Simulation summary

Mn5OF11 (space group P1) / r²SCAN+U / mean Bader atomic volume of manganese: 8.9 Å3 / mean Bader atomic volume of oxygen: 14.7 Å3 / mean Bader atomic volume of fluorine: 15.1 Å3
Hf5Mn4Al (space group P4/mmm) / r2SCAN meta-GGA / mean Bader atomic volume of hafnium: 15.6 Å3 / mean Bader atomic volume of manganese: 17.9 Å3 / mean Bader atomic volume of aluminum: 19.4 Å3
Ac2AgPuO8 (space group P-1) / r2SCAN meta-GGA / mean Bader atomic volume of silver: 17.0 Å3 / mean Bader atomic volume of actinium: 22.0 Å3 / mean Bader atomic volume of plutonium: 13.5 Å3 / mean Bader atomic volume of oxygen: 14.4 Å3
La2Ag2Au (space group Amm2) / r2SCAN meta-GGA / mean Bader atomic volume of lanthanum: 24.1 Å3 / mean Bader atomic volume of silver: 27.1 Å3 / mean Bader atomic volume of gold: 27.5 Å3
IrPd2Sb6 (space group P-31m) / r2SCAN meta-GGA / mean Bader atomic volume of iridium: 24.0 Å3 / mean Bader atomic volume of palladium: 19.4 Å3 / mean Bader atomic volume of antimony: 24.8 Å3
Pd12AlSb3 (space group P4/mmm) / r2SCAN meta-GGA / mean Bader atomic volume of palladium: 16.1 Å3 / mean Bader atomic volume of aluminum: 7.9 Å3 / mean Bader atomic volume of antimony: 17.1 Å3
TlAgTiF6 (space group P3) / r2SCAN meta-GGA / mean Bader atomic volume of thallium: 28.3 Å3 / mean Bader atomic volume of silver: 21.6 Å3 / mean Bader atomic volume of titanium: 6.5 Å3 / mean Bader atomic volume of fluorine: 14.9 Å3
RbK2GaSb2 (space group Ibam) / r²SCAN+rVV10 / mean Bader atomic volume of rubidium: 33.6 Å3 / mean Bader atomic volume of potassium: 26.1 Å3 / mean Bader atomic volume of gallium: 20.3 Å3 / mean Bader atomic volume of antimony: 59.9 Å3
SrPb (space group Cmcm) / r2SCAN meta-GGA / mean Bader atomic volume of strontium: 23.2 Å3 / mean Bader atomic volume of lead: 49.9 Å3
Nb4VNi4P4 (space group I4/m) / r2SCAN meta-GGA / mean Bader atomic volume of niobium: 13.4 Å3 / mean Bader atomic volume of vanadium: 11.2 Å3 / mean Bader atomic volume of nickel: 10.7 Å3 / mean Bader atomic volume of phosphorus: 15.2 Å3
Hf2Ta2AlC3 (space group P63/mmc) / r2SCAN meta-GGA / mean Bader atomic volume of hafnium: 10.8 Å3 / mean Bader atomic volume of tantalum: 15.5 Å3 / mean Bader atomic volume of aluminum: 17.2 Å3 / mean Bader atomic volume of carbon: 12.6 Å3
HfPdZn (space group P-62m) / r2SCAN meta-GGA / mean Bader atomic volume of hafnium: 14.2 Å3 / mean Bader atomic volume of palladium: 21.2 Å3 / mean Bader atomic volume of zinc: 15.1 Å3
Au8AlSn2 (space group C2/m) / r2SCAN meta-GGA / mean Bader atomic volume of gold: 21.4 Å3 / mean Bader atomic volume of aluminum: 6.1 Å3 / mean Bader atomic volume of tin: 19.8 Å3
BaCaMg2 (space group P4/mmm) / r2SCAN meta-GGA / mean Bader atomic volume of barium: 36.0 Å3 / mean Bader atomic volume of calcium: 19.0 Å3 / mean Bader atomic volume of magnesium: 45.2 Å3
C14H6CrO6S (space group P-1) / r²SCAN+rVV10 / mean Bader atomic volume of chromium: 8.2 Å3 / mean Bader atomic volume of hydrogen: 6.5 Å3 / mean Bader atomic volume of carbon: 10.3 Å3 / mean Bader atomic volume of oxygen: 18.4 Å3 / mean Bader atomic volume of sulfur: 27.3 Å3
Ag2InBSe4 (space group I-4) / r2SCAN meta-GGA / mean Bader atomic volume of silver: 23.2 Å3 / mean Bader atomic volume of indium: 20.9 Å3 / mean Bader atomic volume of boron: 7.0 Å3 / mean Bader atomic volume of selenium: 28.4 Å3
Sn6TaOF15 (space group Cc) / r2SCAN meta-GGA / mean Bader atomic volume of tin: 24.9 Å3 / mean Bader atomic volume of tantalum: 9.0 Å3 / mean Bader atomic volume of oxygen: 15.9 Å3 / mean Bader atomic volume of fluorine: 15.7 Å3
Ti5Bi2 (space group C2/m) / r2SCAN meta-GGA / mean Bader atomic volume of titanium: 15.1 Å3 / mean Bader atomic volume of bismuth: 28.8 Å3
VRuRh2 (space group P4/mmm) / r2SCAN meta-GGA / mean Bader atomic volume of vanadium: 9.1 Å3 / mean Bader atomic volume of ruthenium: 14.8 Å3 / mean Bader atomic volume of rhodium: 14.9 Å3
CsCd4Sb3 (space group P4/mmm) / r²SCAN+rVV10 / mean Bader atomic volume of cesium: 40.0 Å3 / mean Bader atomic volume of cadmium: 23.9 Å3 / mean Bader atomic volume of antimony: 39.4 Å3
ErAl3 (space group R-3m) / r2SCAN meta-GGA / mean Bader atomic volume of erbium: 16.4 Å3 / mean Bader atomic volume of aluminum: 19.5 Å3
Ag6PtF12 (space group R-3) / r2SCAN meta-GGA / mean Bader atomic volume of silver: 18.2 Å3 / mean Bader atomic volume of platinum: 12.5 Å3 / mean Bader atomic volume of fluorine: 13.4 Å3
Hf3Ge (space group P42/n) / r2SCAN meta-GGA / mean Bader atomic volume of hafnium: 19.0 Å3 / mean Bader atomic volume of germanium: 24.0 Å3
TiNi2Pd (space group P4/mmm) / r2SCAN meta-GGA / mean Bader atomic volume of titanium: 9.1 Å3 / mean Bader atomic volume of nickel: 12.4 Å3 / mean Bader atomic volume of palladium: 16.3 Å3
Y4GeTe2S (space group P2/m) / r²SCAN+rVV10 / mean Bader atomic volume of yttrium: 16.4 Å3 / mean Bader atomic volume of germanium: 34.4 Å3 / mean Bader atomic volume of tellurium: 39.6 Å3 / mean Bader atomic volume of sulfur: 29.2 Å3
Mo3SeCl7 (space group Cm) / r²SCAN+U+rVV10 / mean Bader atomic volume of molybdenum: 13.8 Å3 / mean Bader atomic volume of selenium: 27.7 Å3 / mean Bader atomic volume of chlorine: 26.4 Å3
Ba3Lu4O9 (space group R3) / r2SCAN meta-GGA / mean Bader atomic volume of barium: 24.7 Å3 / mean Bader atomic volume of lutetium: 12.0 Å3 / mean Bader atomic volume of oxygen: 15.1 Å3
KLiCuI3 (space group P21/m) / r²SCAN+rVV10 / mean Bader atomic volume of potassium: 21.7 Å3 / mean Bader atomic volume of lithium: 4.2 Å3 / mean Bader atomic volume of copper: 15.1 Å3 / mean Bader atomic volume of iodine: 48.3 Å3
Tl2GeBrCl3 (space group I4mm) / r²SCAN+rVV10 / mean Bader atomic volume of thallium: 33.1 Å3 / mean Bader atomic volume of germanium: 15.0 Å3 / mean Bader atomic volume of bromine: 40.6 Å3 / mean Bader atomic volume of chlorine: 29.3 Å3
Cu3TiTe4 (space group P-43m) / r²SCAN+rVV10 / mean Bader atomic volume of copper: 16.1 Å3 / mean Bader atomic volume of titanium: 11.2 Å3 / mean Bader atomic volume of tellurium: 35.4 Å3
K2TbIO6 (space group Fm-3m) / r2SCAN meta-GGA / mean Bader atomic volume of potassium: 17.0 Å3 / mean Bader atomic volume of terbium: 13.7 Å3 / mean Bader atomic volume of iodine: 8.2 Å3 / mean Bader atomic volume of oxygen: 14.1 Å3
antiperovskite Ce3AlC / r2SCAN meta-GGA / mean Bader atomic volume of cerium: 23.6 Å3 / mean Bader atomic volume of aluminum: 38.1 Å3 / mean Bader atomic volume of carbon: 15.1 Å3